Crystal & System & Method & Remark & Result \\
\hline
Ti(OiPr)4 adsorbed on bare monoclinic ZrO2(-111) & coverage 0.56 per nm², intact & r2SCAN+rVV10 & not checked against measurements; at best metastable, as a reacted form is lower in r2SCAN+rVV10 & E_ads (negative for stable adsorption) -3.76 eV \\
Si(001)/Si2N2O system & Si dangling bond (backed by three Si, a centre of the Pb family) near the interface, 0.9 Å into the Si from interface 1 & HSE06 & one site in one model; this method failed its lab check & thermodynamic charge-state transition energy (0/-1) measured from the valence band top of amorphous Si2N2O 2.60 eV; depth of the (0/-1) defect level below the conduction band edge of amorphous Si2N2O 2.41 eV \\